Computed values

Crystal; Symmetry; Functional; Remark; Orientation-averaged phonon thermal conductivity at 300 K [W m⁻¹ K⁻¹]; Lattice thermal conductivity perpendicular to the c axis at 300 K [W m⁻¹ K⁻¹]; κL along the c axis at 300 K [W m⁻¹ K⁻¹]; Directionally averaged lattice thermal conductivity at 300 K without isotope scattering [W m⁻¹ K⁻¹]
PbSi3; P-4m2; PET-OMAD-S (machine-learned potential); "metallic, and in good metals electrons carry most of the heat; the lattice part leaves out scattering by electrons, so may be too high"; 26.50; 29.59; 20.33; 26.99